[r²SCAN+rVV10] clean (0001) surface of titanium, surface Ti atom (bonded to 2 H and 9 Ti; 0.1 Å above the adsorbate-free surface's top heavy atom) beside the adsorbed product of the step H2 → H* + H* (H2 dissociates at a bond to H), adsorbate coverage of 0.84 per nm² (remark: the product may have lower forms): d(Ti–H) = 1.97 Å, minimum Ti–Ti bond length = 2.80 Å, longest Ti–Ti bond length = 2.95 Å